Crystal & System & Method & Remark & net number of Co atoms deposited per unit area per cycle at 300 °C [atoms/nm²] & net number of Co atoms deposited per unit area per cycle at 400 °C [atoms/nm²] \\
\hline
thermal ALD of Co on the (0001) surface of Co with alternating Co(Me-amd)2 and NH$_3$ pulses, precursor first & doses: 10 Pa for 2 s then 100 Pa for 10 s, with 5 s purges, Me-amd: N,N'-dimethylacetamidinate & a mean-field microkinetic model on rev-vdW-DF2 (worse than guessing on published processes) & this model missed its lab check; the model has no sink for the precursor's carbon, so any that stays limits growth; saturation is unsure, as dense layers rebuild the surface; self-limited growth, with solid C favoured & 1.5 & 3.6 \\